DFT results

Task: estimate the GGA-PBEsol result for BaSrTi2O6 (space group Fm-3m) (+1% biaxial strain in the (001) plane) (remark: doubtful).
Answer: mh* (harmonic average over directions) 1.141 m_e

Task: estimate the optB86b-vdW result for Si₉Ge₃N₁₆ (space group P1, #1).
Answer: mh* (harmonic average over directions) 1.501 m_e

Task: estimate the GGA-PBE result for In3ScAl2N6 (space group P31m) (-2.4% uniaxial strain along [11-20]) (remark: doubtful).
Answer: mh* (harmonic average over directions) 0.503 m_e

Q: What does LDA give for HfSnSi₂O₈ (space group I-4m2, #119)?
A: The mh* (harmonic average over directions) is 2.336 m_e.

Q: What does GGA-PBE give for a 2D form of FeCl₃ (remark: doubtful)?
A: The mh* (harmonic average over directions) is 4.624 m_e.

Task: estimate the GGA-PBE result for Ge₂SnTiO₆ (space group P4mm, #99).
Answer: mh* (harmonic average over directions) 0.765 m_e

Task: estimate the GGA-PBE result for Sr2CaMoO6 (space group Fm-3m) (at 4 GPa) (remark: doubtful).
Answer: mh* (harmonic average over directions) 1.509 m_e

Task: estimate the GGA-PBE result for AlB₃N₄ (space group R3m, #160) (at 3 GPa) (remark: doubtful).
Answer: mh* (harmonic average over directions) 0.920 m_e

Task: estimate the GGA-PBE result for Lu₂Si₂O₇ (space group C2/m, #12).
Answer: mh* (harmonic average over directions) 2.721 m_e

Q: What does GGA-PBE give for Al2PAs (space group Pmn21) (remark: doubtful)?
A: The mh* (harmonic average over directions) is 0.455 m_e.

Task: estimate the optB88-vdW result for ZrHfSiO₆ (space group P2, #3) (at 1.5 GPa) (remark: doubtful).
Answer: mh* (harmonic average over directions) 2.342 m_e

Q: What does GGA-PBE give for ScInSiGeO₇ (space group P1, #1)?
A: The mh* (harmonic average over directions) is 2.141 m_e.

Task: estimate the vdW-DF-cx result for h-BN (space group P6₃/mmc, #194) (+2% uniaxial strain along [1-100]) (remark: doubtful).
Answer: mh* (harmonic average over directions) 0.929 m_e

Task: estimate the GGA-PBEsol result for SiGe (space group Cm, #8).
Answer: mh* (harmonic average over directions) 0.135 m_e

Q: What does GGA-PBEsol give for BeCd3S2Se2 (space group P3m1) (-0.5% biaxial strain in the (11-20) plane)?
A: The mh* (harmonic average over directions) is 0.348 m_e, the energy difference ΔE with respect to the unstrained lattice is 0.410 meV per atom and the average in-plane stress (σxx + σyy)/2 (tensile > 0) is -0.458 GPa.

Q: What does GGA-PBEsol give for defect chalcopyrite CdIn₂Te₄ (+1.6% uniaxial strain along [001])?
A: The mh* (harmonic average over directions) is 0.167 m_e, the energy difference ΔE with respect to the unstrained lattice is 0.654 meV per atom and the uniaxial stress σ (positive in tension) is 0.391 GPa.